Computed values

[DFT-r2SCAN] LuRu2 [No. 194] (remark: the magnetic order is undecided): maximum magnetic moment on an individual atom = 0.12 μB, saturation magnetization = 0.05 T, Fermi-level spin polarization magnitude = 11 %, energy by which FM order is favored over the best competing order = 1 meV per magnetic atom